1. orthorhombic Sc2Pt4AlGe (Amm2), neutral Vac_Pt defect (next to 1 Al, 2 Ge, 4 Pt and 4 Sc), 24-atom cell, from the pure elements: r²SCAN formation energy 2.19 eV
2. cubic K2TaSnO6 (Fm-3m), neutral Sn_K defect, 30-atom cell, from the pure elements: PBEsol formation energy -2.08 eV
3. trigonal ordered PtSe1.5Te0.5 (P3m1), neutral Se_Pt defect (site 3 of 4), 36-atom cell, from the pure elements: SevenNet-0 (machine-learned potential) (remark: doubtful: it includes the strain energy of another functional's geometry) formation energy 1.76 eV
4. triclinic ordered InP0.25As0.5Sb0.25 (P1), neutral Vac_In defect (next to 2 As and 2 Sb), 32-atom cell, from the pure elements: mBEEF (remark: doubtful: it includes the strain energy of another functional's geometry) formation energy 2.71 eV